DFT results

AuAgIn (I4mm) by DFT (PBEsol) -> D(E) averaged from about 0.2 eV below to about 0.2 eV above E_F 0.284 states/eV per atom, average electron speed at the Fermi level 11.70 10⁵ m/s
MnIr3 (I4/mmm), Va_Ir[0] defect (site 2 of 2), 32-atom simulation cell, Mn-rich chemical potentials by DFT (PBEsol) -> ΔE_f 2.24 eV
Pb3CdTe4 (11-20) surface (R-3m), 4.5 Å slab by DFT (PBEsol) -> ionisation energy 4.93 eV
YCo4Sn2Ge4 (I-42m) by SevenNet-l3i5 (machine-learned potential) -> E_f -0.37 eV/atom
La8As2PNS3 (C2/m) by PET-OMat-S (machine-learned potential) -> V/N 27.9 Å^3/atom
Hf8In3GaC4 (Imm2) by DFT (r2SCAN) -> avg. distance from In to its 12 NNs 3.203 Å
Ta2AlO6 (100) surface (P42/mnm), 9.3 Å slab by DFT (LDA) (remark: doubtful: it includes the strain energy of another functional's geometry) -> surface formation energy 1.38 J/m2
TaNi2Ga (110) surface (Fm-3m), 4.2 Å slab by r2SCAN+rVV10 -> E_vac − E_F 4.81 eV
YGa3Al2 (P-3m1), Va_Ga[0] defect (14-fold site), simulation box of 36 atoms by DFT (r2SCAN) -> mean radial shift ⟨Δr⟩ of the defect's first neighbours (negative if inward) -0.003 Å, largest atomic shift in the host crystal 0.036 Å
Hf3S4Se2 (P31m), ultrathin sheet, 3 layers thick by vdW-DF3-opt2 -> calculated energy gap 0.84 eV
YScAg4 (Cmmm) by DFT (PBEsol) -> D(E) averaged from about 0.4 eV below to about 0.4 eV above E_F 0.413 states/eV per atom
NaGaAs (001) surface (C2/m), 14.2 Å slab by PET-OMAD-S (machine-learned potential) -> surface formation energy 0.20 J/m2